formula; symmetry; functional; result
monoclinic SrV₃Si₂; C2/m; r²SCAN; heat of formation -0.4 eV/atom
orthorhombic Cs₂SiSb₂; Ibam; diffusion Monte Carlo on cohesion (with LDA's fixed nodes); atomisation energy per atom calculated with diffusion QMC 2.73 eV/atom
rhombohedral KCN; R3m; r²SCAN; "G-modulus 7 GPa; E-modulus 19 GPa"
trigonal CoPt₂IrTe₆; P3̄1m; r²SCAN+rVV10; "ρ 9.94 g/cc; ΔE vs. competing phases 200 meV per atom; cohesive energy 4.16 eV/atom; DOS at E_F 0.56 per eV per atom"